[DFT-PBEsol] polar Pca2₁ HfO2 containing Mg on 3.12% of cation sites together with compensating O-site vacancies on 1.56% of O sites, ε = +2% (biaxial), (111) film, Hf31MgO63 SQS supercell, uniform P reversal, oxygen moving across the cation planes via a Pbcm structure (remark: the same calculation in r2SCAN+rVV10 missed its lab check; real films switch at far lower fields): intrinsic coercive field from the maximum slope of the switching path, forward = 19.2 MV/cm, intrinsic switching field from the maximum slope of the energy path, backward = 18.1 MV/cm
[DFT-PBEsol] wurtzite AlN co-doped with Ca (12.5% of cation sites) and Hf (12.5% of cation sites), stress-free, one Al36Ca6Hf6N48 SQS, homogeneous ferroelectric reversal along the path through the layered-hexagonal nonpolar reference (remark: the same calculation in r2SCAN+rVV10 missed its lab check; real films switch at far lower fields): intrinsic coercive field from the maximum slope of the switching path, forward = 16.9 MV/cm, intrinsic switching field from the maximum slope of the energy path, backward = 15.5 MV/cm
[DFT-PBEsol] Pca2_1 ZrO2:(Al,Gd) with 3.12% Al and 3.12% Gd on the cation sublattice and 1.56% charge-compensating V_O on the O sublattice, cell relaxed to zero stress, single Zr30AlGdO63 SQS, all units switched together via the tetragonal structure (remark: the same calculation in r2SCAN+rVV10 missed its lab check; real films switch at far lower fields): intrinsic coercive field from the maximum slope of the switching path, forward = 7.7 MV/cm, intrinsic switching field from the maximum slope of the energy path, backward = 6.4 MV/cm
[r2SCAN+rVV10] polar orthorhombic (Pca21) ZrO2 with Ca on 3.12% of the cation sites and compensating vacancies on 1.56% of the O sites, (001) film at -2% biaxial strain, one quasi-random Zr31CaO63 cell, uniform polarization reversal through the tetragonal structure (remark: this method missed its lab check; real films switch at far lower fields): intrinsic coercive field from the maximum slope of the switching path, forward = 8.1 MV/cm, intrinsic switching field from the maximum slope of the energy path, backward = 6.3 MV/cm